{"formula": "monoclinic BaCuFeF7", "sg": "No. 9", "xc": "r2SCAN+U", "magnetic moment per atom [μB/atom]": 0.0}
{"formula": "tetragonal SrCrF4", "sg": "No. 140", "xc": "r2SCAN+U", "magnetic moment per atom [μB/atom]": 0.7}
{"formula": "monoclinic Ce2Br5", "sg": "No. 11", "xc": "r2SCAN+U", "magnetic moment per atom [μB/atom]": 0.4}
{"formula": "CeCrS3", "sg": "Pnma", "xc": "r2SCAN", "magnetic moment per atom [μB/atom]": 0.1}